Calculated properties

Ba2Au2SnAs (P-6m2)
functional: rMS-RPBEl
computed energy gap: 0.00 eV